- nitrogen incorporated in place of oxygen in a low-density amorphous InGaZnO₄ network (mass density 4.75 g/cm³), O site originally coordinated by two Ga at 1.86 and 1.89 Å and one In at 2.23 Å: DD-PBE0 (remark: a learned potential made the glass; not checked against measurements, and a related check on crystals missed; a single hole may be bound too weakly; one site in one model) (-1/0) charge transition level below the CBM 1.85 eV, (-1/0) charge transition level above the VBM 2.41 eV